First-principles data

When the reaction Si-Si + HBr → Si-Br + H-Si of one molecule with one Si-Si bond in hydrogenated amorphous silicon carbide (SiC:H) with 42% H (modelled as Si40C44H60) (mean over 3 typical bonds) is calculated with rev-vdW-DF2 on r2SCAN+rVV10 geometries (remark: the same calculation in r2SCAN+rVV10 missed its lab check on reaction energies; the glass is a bond-switching model; many such bonds gave no path), the energy of reaction from the separated gas molecule and glass, negative when energetically favored is 0.61 eV.
We ran optB88-vdW//rev-vdW-DF2 on the reaction Cu(CH3C(O)CHC(CH2)O)(P(CH3)3)* → Cu(P(CH3)3)* + CH3C(O)CHC(CH2)O* on Al/Cu-terminated η2-CuAl(001) (axes b < c < a) (remark: this method puts whole depositions too far uphill; a bond is so stretched that an adsorbate may be little more than its pieces) and found that its ΔE_r (each adsorbed species calculated separately) is -0.32 eV.
When SiI3OCH3* → SiI2OCH3* + I* on Si-terminated HfSi(210) (b < c < a) is calculated with r2SCAN+rVV10//rev-vdW-DF2 (remark: not checked against measurements; an adsorbate has partly split), the ΔE_r (each adsorbed species calculated separately) is -1.05 eV.
When the etch step (*O)SiF3 + HF(g) + NH3(g) → *OH + NH3(g) + SiF4(g) (HF breaking the last Si-O back bond, with NH3 as the proton's relay; once the site has reacted with 2 HF) on α-cristobalite SiO2(101) with 4.9 F per nm² (1.63 nm² cell) is calculated with HSE06-D3(BJ)//r2SCAN+rVV10 with a ωB97M-V cluster correction (remark: not checked against measurements), the energy of the separated products relative to the separated reactants is -0.18 eV, the reaction energy before product desorption (relative to isolated reactants) is -1.17 eV and the total desorption energy of the two gaseous products is 1.00 eV.
We ran rev-vdW-DF2 on r2SCAN+rVV10 geometries on the reaction Si-O + H2S → Si-SH + H-O of one molecule with one Si-O bond in glassy phosphosilicate network of composition Si32P4O74 with 0.125 P atoms per Si (single typical site: bond length 1.62 Å, Si under attack with 4 O neighbors, departing O with 2 Si neighbors and a bond angle of 141°) (remark: the same calculation in r2SCAN+rVV10 missed its lab check on reaction energies; the glass is a bond-switching model; other bonds change too) and found that its energy of reaction from the separated gas molecule and glass, negative when energetically favored is 1.49 eV.
When the reaction H2* + Cl* → HCl* + H* on Si-terminated IrSi(011) (axes b < a < c) precovered with 8.9 Cl per nm² (supercell area of 1.57 nm²) is calculated with optB88-vdW//rev-vdW-DF2 (remark: not checked against measurements), the ΔE_r (each adsorbed species calculated separately) is -0.24 eV.
When the reaction SiH2Cl* + H* → SiH2* + HCl(g) (elimination from an adsorbed fragment; the group's Cl leaves with the other site's H, and its Si atom bonds to that site) at the two atoms of one dimer (Si-SiH2Cl and Si-H) on otherwise H-covered 3C-SiC(001)-2×1 (1.52 nm² cell) is calculated with RPBE//r2SCAN+rVV10 (remark: not checked against measurements; other bonds change too), the energy of reaction to the separated products is 2.23 eV, the reaction energy to the adsorbed products, before desorption is 2.26 eV and the E_des (product) is -0.03 eV.
We ran RPBE//r2SCAN+rVV10 on the etch step *ZnF2 + *O + HF(g) + HF(g) → *ZnF2-F + *O-H + HF(g), where F is shared with Zn and Zn (HF splitting its H-F bond over ZnF2 and O, with a second HF as the proton's relay) on fluorinated wurtzite ZnO(0001), with 5.6 bridging F per nm² (1.08 nm² cell) (remark: not checked against measurements; other bonds change too; the polar slab has an unscreened field; the product isn't quite the equation's) and found that its energy of the separated products relative to the separated reactants is -0.19 eV, its reaction energy before product desorption (relative to isolated reactants) is -0.60 eV and its energy required to desorb the volatile reaction product is 0.40 eV.
We ran optB88-vdW//rev-vdW-DF2 on the CHCHCCHCHCO* fragmentation step giving CHCHCCHCH* + CO* on an Rh(100) slab (remark: not checked against measurements) and found that its ΔE_r (each adsorbed species calculated separately) is -0.61 eV.
We ran r2SCAN+rVV10//rev-vdW-DF2 on the reaction Al(CH3CH(CH2)CH3)2(iPr-amd)* → Al(CH3CH(CH2)CH3)(iPr-amd)* + CH3CH(CH2)CH3* on Al/Cu-terminated θ-CuAl2(101) (iPr-amd: N,N'-diisopropylacetamidinate) (remark: this method puts whole depositions too far uphill) and found that its ΔE_r (each adsorbed species calculated separately) is -0.92 eV.
When MoBr3* dissociation to MoBr2* and Br* on Mo/Si-terminated t-MoSi2(110) is calculated with optB88-vdW//rev-vdW-DF2 (remark: this method puts whole depositions too far uphill), the ΔE_r (each adsorbed species calculated separately) is 0.08 eV.
We ran rev-vdW-DF2 on the reaction CH3CH2CHC* → CH3CHCHC* + H* on Al-terminated Ni2Al3(10-11) (remark: not checked against measurements) and found that its ΔE_r (each adsorbed species calculated separately) is 0.08 eV.
When the reaction TiCp2* → Ti(cyclo[CCHCHCHCH])(Cp)* + H* on Si/Ti-terminated Ti5Si3(0001) is calculated with RPBE//rev-vdW-DF2 (remark: this method puts whole depositions too far uphill; the program warned about an electronic state; an adsorbate's ring lies on the surface, and has nearly left its metal), the ΔE_r (each adsorbed species calculated separately) is -1.44 eV.
When CCHCHCHC* splitting into CHCHC* and CHC* on the (110) facet of D0₂₃-ZrAl3, Al-terminated is calculated with optB88-vdW//rev-vdW-DF2 (remark: not checked against measurements), the ΔE_r (each adsorbed species calculated separately) is 0.36 eV.
When the reaction Si2H6* → SiH3SiH2* + H* on Co/Si-terminated CoSi(100) precovered with 3.2 Me-amd per nm² (1.56 nm² cell, Me-amd: N,N'-dimethylacetamidinate) is calculated with optB88-vdW//rev-vdW-DF2 (remark: not checked against measurements; it may split as it lands; the layer rearranges into a lower form than its reference; the layer has a lower arrangement that the search missed), the ΔE_r (each adsorbed species calculated separately) is 0.02 eV.
We ran r2SCAN+rVV10//rev-vdW-DF2 on HF* dissociation to F* and H* on the Al/Ru-terminated RuAl(110) surface (remark: not checked against measurements; the slab's lower magnetic state isn't used) and found that its ΔE_r (each adsorbed species calculated separately) is -1.37 eV.
We ran r2SCAN+rVV10//rev-vdW-DF2 on SiH2SiH2* → 2 SiH2* on O-precovered, Si-terminated Mo3Si(110) (5.9 O nm⁻²) (supercell area of 1.35 nm²) (remark: not checked against measurements; an adsorbate has partly split; the layer rearranges into a higher form than its reference, and a lower one may exist) and found that its ΔE_r (each adsorbed species calculated separately) is -0.28 eV.
We ran rev-vdW-DF2//r2SCAN+rVV10 on the reaction O-H* + O-Hf(OH)3* → (O)2Hf(OH)2* + H2O (condensation; following O-H* + HfCl4 → O-HfCl3* + HCl and then O-HfCl3* + H2O → O-HfCl2(OH)* + HCl and then O-HfCl2(OH)* + H2O → O-HfCl(OH)2* + HCl and then O-HfCl(OH)2* + H2O → O-Hf(OH)3* + HCl; the grafted Hf is bonded to one O and two OH of the surface) on hydroxylated α-Al2O3(0001), with 15.3 bridging OH per nm² (1.37 nm² cell) (remark: not checked against measurements) and found that its ΔE_r at the best site identified, products at infinite separation is 1.04 eV.
When the reaction Ni(Me-amd)2* + H* → Ni(Me-amd)* + HMe-amd* on Ni/Si-terminated NiSi(010) (axes b < a < c) (HMe-amd: N,N'-dimethylacetamidine, Me-amd: N,N'-dimethylacetamidinate) is calculated with r2SCAN+rVV10//rev-vdW-DF2 (remark: this method puts whole depositions too far uphill; the surface itself rearranges), the ΔE_r (each adsorbed species calculated separately) is -0.90 eV.
When the reaction O-H* + WF6 → O-WF5* + HF (first ligand exchange) on (-111) surface of monoclinic HfO2, hydroxylated with 2.3 terminal and 2.3 bridging OH plus 2.3 H2O per nm² (cell area 1.31 nm²) is calculated with HSE06-D3(BJ)//r2SCAN+rVV10 (remark: not checked against measurements; other bonds change too), the energy of the separated products relative to the separated reactants is -1.40 eV.
We ran HSE06-D3(BJ)//r2SCAN+rVV10 on the reaction OH* + H* → O* + H2(g) (elimination from an adsorbed fragment; the group's H leaves with the other site's H, and its O atom bonds to that site) at two bonded surface atoms (Al-OH and N-H) on otherwise uncovered AlN(10-10) (cell area 1.23 nm²) (remark: not checked against measurements) and found that its ΔE_rxn (to separated products) is 4.70 eV, its reaction energy to the adsorbed products, before desorption is 4.38 eV and its energy cost of releasing the product molecule from the surface into the gas phase is 0.32 eV.
We ran rev-vdW-DF2 on the H2* → 2 H* step over Mo(110) with ethylcyclopentadienyl (EtCp) preadsorbed at 2.3 ligands/nm² (supercell area of 1.75 nm²) (remark: not checked against measurements; an adsorbed state may be short-lived; it may split as it lands) and found that its ΔE_r (each adsorbed species calculated separately) is -1.25 eV.
We ran PBE0-D3(BJ) on r2SCAN+rVV10 geometries on the reaction Ge-S + HBr → Ge-Br + H-S of one molecule with one Ge-S bond in glassy GeS2 (lowest obtained in a survey of bonds of the same type) (remark: the same calculation in r2SCAN+rVV10 missed its lab check on reaction energies; a learned potential made the glass; the attacked bond doesn't fully break) and found that its energy of reaction from the separated gas molecule and glass, negative when energetically favored is -1.17 eV.
We ran rev-vdW-DF2//r2SCAN+rVV10 on the reaction OMe* → H2C=O* + H* (ligand's decomposition on a metal; following MeOH → OMe* + H) on clean Ta(110) (1.23 nm² supercell) (remark: not checked against measurements) and found that its energy of reaction is -0.22 eV and its best-site reaction energy to the product, among the sites sampled is -0.56 eV.
We ran HSE06-D3(BJ)//r2SCAN+rVV10 with a ωB97M-V cluster correction on the reaction N-Zr(NH2)(NMe2)2* + NH3 → N-Zr(NH2)2(NMe2)* + HNMe2 (co-reactant's ligand exchange; following N-H* + Zr(NMe2)4 → N-Zr(NMe2)3* + HNMe2 and then N-Zr(NMe2)3* + NH3 → N-Zr(NH2)(NMe2)2* + HNMe2; the grafted Zr is bonded to one NH and one NH2 of the surface) on β-Si3N4(0001) slab with 6.0 NH2 and 6.0 NH surface sites per nm² (cell area 1.50 nm²) (remark: not checked against measurements) and found that its energy of the separated products relative to the separated reactants is 0.37 eV, its reaction energy ΔE_r before product desorption, referenced to the separated reactants is -0.49 eV and its energy cost of releasing the product molecule from the surface into the gas phase is 0.86 eV.
We ran RPBE//r2SCAN+rVV10 on the reaction SiH3* + H* → SiH4(g) (recombinative desorption) at two neighbouring top atoms (In-SiH3 and In-H) on otherwise hydrogen-covered InN(0001) surface (three out of four top-layer atoms carry H, 1.30 nm² simulation cell) (remark: not checked against measurements; its electronic state is in doubt) and found that its reaction energy to the adsorbed products, before desorption is 0.63 eV and its E_des (product) is -0.13 eV.
We ran HSE06-D3(BJ)//r2SCAN+rVV10 with a ωB97M-V cluster correction on the etch step H(g) → H (on the site's neighbour Si), with the surface's Ge-Si parted (the first reaction of H• near the Si-Si back bond of (*GeF)(*Si)2SiF) on Si0.5Ge0.5(100)(2×1) with two F per dimer (one on each atom) (near the site: one Si that starts bonded to Si at 2.35, Ge at 2.40, Ge at 2.40 and Ge at 2.40 Å, 1.22 nm² cell) (remark: not checked against measurements; one random arrangement of the alloy) and found that its E(product) − E(separated reactants) is -1.18 eV.
We ran rev-vdW-DF2//r2SCAN+rVV10 on the reaction I* + H* → HI(g) (recombinative desorption) at the two atoms of one dimer (Ge-I and Ge-H) on (001)-(2×1) surface of Ge, clean away from the reaction site (2.56 nm² supercell) (remark: not checked against measurements) and found that its energy of reaction to the separated products is 1.86 eV.
When the reaction CH3CH(CH2)NCCH3* → CH3C(CH2)NCCH3* + H* on Co/Si-terminated CoSi2(110) is calculated with r2SCAN+rVV10//rev-vdW-DF2 (remark: not checked against measurements; the surface itself rearranges), the ΔE_r (each adsorbed species calculated separately) is 0.30 eV.
We ran r2SCAN+rVV10 on the etch step (*NH)2(*O)SiF + HF(g) + NH3(g) → (*NH)2SiF2 + *OH + NH3(g) (HF breaking the Si-O back bond, with NH3 as the proton's relay) on amorphous Si2N2O with NH2, OH and NH surface densities of 1.7, 3.4 and 3.4 nm⁻², respectively (reactant geometry at the Si center: r(Si-F) = 1.59 Å, r(Si-O) = 1.64 Å, r(Si-N) = 1.69, 1.71 Å, the 1.64 Å bond dissociates, in-plane cell area 1.18 nm²) (remark: not checked against measurements; its edge-sharing tetrahedra may be unusually reactive; one patch of a glass that a learned potential made; one site of one small amorphous model; the surface is metastable, as it has a lower form) and found that its energy of the separated products relative to the separated reactants is -0.84 eV, its reaction energy before product desorption (relative to isolated reactants) is -1.22 eV and its energy required to desorb the volatile reaction product is 0.37 eV.
We ran RPBE//rev-vdW-DF2 on the reaction HfHCp(NH)* → HfH(NH)* + (Cp)* on Hf/N-terminated HfN(100) (remark: this method puts whole depositions too far uphill) and found that its ΔE_r (each adsorbed species calculated separately) is 1.26 eV.
When the reaction Al(C2H5)2(EtCp)* → Al(C2H5)2* + (EtCp)* on Al-terminated NiAl(100) is calculated with rev-vdW-DF2 (remark: this method puts whole depositions too far uphill; an adsorbate's ring lies on the surface, and has nearly left its metal), the ΔE_r (each adsorbed species calculated separately) is -0.73 eV.